Simulation summary

GGA-PBEsol gives Mo3 Ta1 Ti2 (P4/mmm, no. 123) a formation energy of -0.1 eV per atom.

PET-OMAD-S (machine-learned potential) predicts that Ag3 In1 Mg4 (P4/mmm, no. 123) has a formation energy of -0.2 eV per atom.